Calculated properties

Task: estimate the rVV10 result for FeGe2C6P6 (P-3) (on the lattice of FePb2C6P6).
Answer: mean nearest-neighbour distance 1.777 angstrom and average Ge-site bond length (6 nearest neighbors) 2.915 angstrom

Task: estimate the HSE06 result for Sr2HfTiO6 (I4/m) (+3% shear strain between [001] and [110]).
Answer: mean nearest-neighbour distance 2.094 angstrom, minimum first-shell distance around Sr 2.586 angstrom and distance from strontium to the furthest atom in its first coordination sphere 3.154 angstrom

Task: estimate the r²SCAN result for T′-La2CuO4 (I4/mmm) (+1.2% shear strain between [100] and [001]).
Answer: mean nearest-neighbour distance 2.208 angstrom, minimum first-shell distance around O 1.996 angstrom and distance from oxygen to the furthest atom in its first coordination sphere 2.374 angstrom

Task: estimate the r²SCAN result for Ti$_6$Al$_2$O (#225) (on the lattice of Ti6In2O).
Answer: mean nearest-neighbour distance 2.339 angstrom and average Al-site bond length (12 nearest neighbors) 2.950 angstrom